{"formula": "monoclinic hafnia", "case": "C in an interstitial position, charge +2, C1 symmetry, local vibrational mode: the 3rd highest of 3, mostly of atoms other than the defect's C", "xc": "RPBE at r2SCAN's lattice", "remark": "its lab check passed, but had no case like this; may lie within the host's longitudinal optical band", "harmonic wavenumber [cm-1]": 825}
{"formula": "monoclinic InGaZnO4 (IGZO)", "sg": "No. 10", "case": "oxygen–indium divacancy, ordered-cation model, In site coordinated by 6 O at 2.19 Å on average and O site by 3 In and 1 Zn at 2.12 Å on average, total magnetization 1 μB (q = 0) and 0 μB (q = -1)", "xc": "r2SCAN + one-dimensional multiphonon theory with HSE06 coupling", "remark": "from an extrapolated curve; near or past the s-wave limit, so it only shows fast capture; such values missed their lab check badly, and real capture can be far faster", "σp(T = 300 K) for direct multiphonon capture of a hole at a defect of charge -1 [cm²]": 3.2e-14}
{"formula": "a-SiO2 (4.1 OH/nm²)", "case": "reaction O-[C3H9Si]* + Hf(NEtMe)4 → O-Hf(NEtMe)3* + [C3H9Si]NEtMe (Hf(NEtMe)4 = tetrakis(ethylmethylamido)hafnium) at a full inhibitor layer of (dimethylamino)trimethylsilane (bound by SiMe3(NMe2) + H* → SiC3H9* + C2H7N; 2.8 per nm²), less one molecule per cell,, 10 Pa gas pressure, 1.45 nm² cell", "xc": "transition-state theory on ωB97M-V//r2SCAN+rVV10", "remark": "not checked against measurements; one patch of a glass that a learned potential made; the slab has a lower form; with estimated vibrations", "log10 of the rate constant from the adsorbed state in s⁻¹ at 250 °C": -11.3}
{"formula": "bare Ru(0001) surface", "case": "reaction [C6H5N]H* + Ta(NMe2)5 → [C6H5N]Ta(NMe2)4* + HNMe2 (Ta(NMe2)5 = pentakis(dimethylamido)tantalum) at a full inhibitor layer of aniline (bound by aniline → C6H6N* + ½ H2; 1.9 per nm²), less one molecule per cell,, 1.57 nm² surface unit cell", "xc": "r2SCAN+rVV10", "shorter forming-or-breaking H-N distance at the TS [angstrom]": 1.32, "d_long(H-N) of the reacting pairs at the TS [angstrom]": 1.34, "shorter forming-or-breaking Ta-N distance at the TS [angstrom]": 2.32, "d_long(Ta-N) of the reacting pairs at the TS [angstrom]": 2.37}